Pt3Be (Pm-3m) / r2SCAN / theoretical density: 17.79 g/cm3 / energy relative to competing phases: 169 meV/atom / atomization energy per atom: 5.48 eV/atom / DOS at EF: 0.71 per eV per atom
Ca11As4Se5 (P-1) / r2SCAN / theoretical density: 3.17 g/cm3 / energy relative to competing phases: 110 meV/atom / atomization energy per atom: 4.09 eV/atom
LiNb14O15 (Pmmm) / r2SCAN / theoretical density: 6.93 g/cm3 / energy relative to competing phases: 65 meV/atom / atomization energy per atom: 6.68 eV/atom / DOS at EF: 0.33 per eV per atom
RbScTe2 (R-3m), no spin / r²SCAN+rVV10 / theoretical density: 4.74 g/cm3 / atomization energy per atom: 3.97 eV/atom
TiZnGa2 (P4/mmm) / BEEF-vdW / theoretical density: 6.75 g/cm3 / energy relative to competing phases: -3 meV/atom / DOS at EF: 0.31 per eV per atom
FeSc2S4 (Fd-3m) / r2SCAN / theoretical density: 3.14 g/cm3 / energy relative to competing phases: 29 meV/atom / atomization energy per atom: 5.20 eV/atom
BaBi2S4 (R-3m) / r²SCAN+rVV10 / theoretical density: 5.83 g/cm3 / energy relative to competing phases: 137 meV/atom / atomization energy per atom: 3.73 eV/atom
Ni3Ge2 (Pnma) / r2SCAN / theoretical density: 8.54 g/cm3 / energy relative to competing phases: -2 meV/atom / atomization energy per atom: 4.61 eV/atom / DOS at EF: 0.57 per eV per atom
Zr3Ru2Pb2 (I4/mmm) / r2SCAN / theoretical density: 9.72 g/cm3 / energy relative to competing phases: 129 meV/atom / atomization energy per atom: 5.42 eV/atom / DOS at EF: 0.69 per eV per atom
Hf5Ir2Cu3AlSn4 (Imm2) / r2SCAN / theoretical density: 10.95 g/cm3 / energy relative to competing phases: 16 meV/atom / atomization energy per atom: 5.52 eV/atom
Cd3Al2Sn3As8 (I-43m) / r²SCAN+rVV10 / theoretical density: 5.23 g/cm3 / energy relative to competing phases: 61 meV/atom / atomization energy per atom: 3.12 eV/atom
Na3Al13Te20 (R3) / r²SCAN+rVV10 / theoretical density: 4.43 g/cm3 / energy relative to competing phases: 29 meV/atom / atomization energy per atom: 3.45 eV/atom